Computed values

With PBE, we obtain for a (1 1 0)-oriented surface of La<sub>2</sub>Si (I4/mcm) (remark: perhaps lowered by a distortion) a surface energy per unit area of 0.8 J/m^2.
With r2SCAN+rVV10, we obtain for a (1 0 0)-oriented surface of spinel Y<sub>2</sub>CdS<sub>4</sub> (another cut of the same face) (remark: may be polar) a surface energy per unit area of 0.9 J/m^2.
With r2SCAN+rVV10, we obtain for a (0 1 0)-oriented surface of LaAg<sub>2</sub> (Imma) a surface energy per unit area of 1.1 J/m^2.
With r2SCAN, we obtain for a (10-11)-oriented surface of 4H hexagonal silver a surface energy per unit area of 1.0 J/m^2. In experiments on Ag (Fm-3m), the mean surface energy is 1.14 J/m².